Calculated properties

Q: What does GGA-PBEsol give for K₄NaCuSb₂ in R3̄m, No. 166 (remark: doubtful: the cell and its end members may not have kept one structure)?
A: The energy of mixing from K5CuSb2 and Na5CuSb2 in the R-3m structure is 36.06 meV/atom.